DFT results

formula	symmetry	case	functional	remark	result
diamond cubic Si	-	fluorine-oxygen pair (F_i–O_i), spin magnetic moments of 1 and 0 μB in charge states 0 and -1, respectively, metastable in charge state 0	HISS	one charge is never the lowest (negative U); from an extrapolated curve; such values missed their lab check	Franck–Condon relaxation energy in charge state 0 after a vertical transition from charge state -1 0.46 eV; Huang–Rhys factor in charge state 0, starting from the geometry of charge state -1 17
alpha-quartz GeO2	P3121	vacant germanium site, spin magnetic moments of 0 and 1 μB in charge states -2 and -3, respectively, metastable in charge state -2	DD-r2SCAN	a lower electronic state was found; one charge is never the lowest (negative U); an unsure charge correction; such values missed their lab check	Franck–Condon relaxation energy in charge state -2 after a vertical transition from charge state -3 5.51 eV